First-principles data

orthorhombic chromium monoboride, uniaxially strained by +2% along [010], zero transverse strain by GGA-PBEsol → min. optical phonon freq. at Γ (imag. as negative) 273.5 cm⁻¹
ScPb2NbO6 (space group Pmm2), +0.5% uniaxial strain along [010] by r²SCAN → longest O–neighbour distance in the first coordination sphere 2.269 Å, mean lateral strain ε_lat -0.178 %